Formula; Case; Theory; Remark; Result
hydrogen-passivated (2×1) reconstruction of the germanium (001) surface, outside the reaction site; reaction B(CH3)3(g) → B(CH3)2* + CH3* (dissociative adsorption) at the two atoms of one dimer (bare Ge and bare Ge), periodic surface cell, 2.56 nm²; r2SCAN+rVV10; -; "B-Ge internuclear distance across the new bond in the optimized product structure 2.07 Å; C-Ge internuclear distance across the new bond in the optimized product structure 1.97 Å"
clean Si0.5Ge0.5(100)-p(2×2) with buckled dimers; reaction BCl3 → BCl2* + Cl*, simulation cell cross-section 1.22 nm²; r2SCAN+rVV10; one random arrangement of the alloy; "length of the B-Ge bond created by the reaction, measured in the product 2.05 Å; length of the Cl-Si bond created by the reaction, measured in the product 2.09 Å"
clean Ge(001)-(2×1) surface; "reaction BH3(g) → BH2* + H* (dissociative adsorption; BH2 goes to the Ge atom and H to the Ga atom) at the two atoms of one dimer (bare Ge and bare Ga), periodic surface cell, 2.56 nm²"; r2SCAN+rVV10; -; "B-Ge internuclear distance across the new bond in the optimized product structure 1.96 Å; H-Ga internuclear distance across the new bond in the optimized product structure 1.56 Å"
clean Si0.75Ge0.25(001)-(2×1) strained to Si (−1.0%); reaction BH3(g) → BH2* + H* (dissociative adsorption) at the two atoms of one dimer (bare Ge and bare Ge), periodic surface cell, 2.36 nm²; r2SCAN+rVV10; one random arrangement of the alloy; "B-Ge internuclear distance across the new bond in the optimized product structure 1.97 Å; H-Ge internuclear distance across the new bond in the optimized product structure 1.54 Å"